Simulation summary

few-layer WS₂ (N = 6) with AbA BcB CaC BcB CaC BcB stacking, bottom-up stacking notation, uppercase anions by LDA (remark: not checked against measurements) -> average electrostatic potential at the atoms of layer 2 relative to those of layer 1 (layers numbered from the bottom) -67.1 mV, average electrostatic potential at the atoms of layer 3 relative to those of layer 2 (layers numbered from the bottom) -77.8 mV, average electrostatic potential at the atoms of layer 4 relative to those of layer 3 (layers numbered from the bottom) 76.7 mV, average electrostatic potential at the atoms of layer 5 relative to those of layer 4 (layers numbered from the bottom) -76.8 mV, average electrostatic potential at the atoms of layer 6 relative to those of layer 5 (layers numbered from the bottom) 66.0 mV